transition-state theory with Eckart tunneling on ωB97M-V//ωB97X-D3(BJ) predicts that gas-phase silyl group transfer between CuI and Si2Cl6 producing Cu(SiCl3) and SiCl3I (remark: not checked against measurements) has a base-10 logarithm of the limiting high-pressure rate constant k_∞ in cm³ molecule⁻¹ s⁻¹ at 100 °C of -18.1, a base-10 logarithm of the limiting high-pressure rate constant k_∞ in cm³ molecule⁻¹ s⁻¹ at 200 °C of -17.4, a base-10 logarithm of the limiting high-pressure rate constant k_∞ in cm³ molecule⁻¹ s⁻¹ at 300 °C of -16.8 and a base-10 logarithm of the limiting high-pressure rate constant k_∞ in cm³ molecule⁻¹ s⁻¹ at 400 °C of -16.5.

transition-state theory with Eckart tunneling on PW6B95-D3(BJ)//ωB97X-D3(BJ) gives the gas-phase protolysis Mo(CH2CHCH2)4 + HCOOH → Mo(CH2CHCH2)3(HCOO) + CH3CHCH2 (remark: the same calculation in ωB97M-V missed its lab check on rates; part of the path wasn't followed, so the barrier may be higher) a base-10 logarithm of the limiting high-pressure rate constant k_∞ in cm³ molecule⁻¹ s⁻¹ at 100 °C of -26.9, a base-10 logarithm of the limiting high-pressure rate constant k_∞ in cm³ molecule⁻¹ s⁻¹ at 200 °C of -24.3, a base-10 logarithm of the limiting high-pressure rate constant k_∞ in cm³ molecule⁻¹ s⁻¹ at 300 °C of -22.5 and a base-10 logarithm of the limiting high-pressure rate constant k_∞ in cm³ molecule⁻¹ s⁻¹ at 400 °C of -21.2.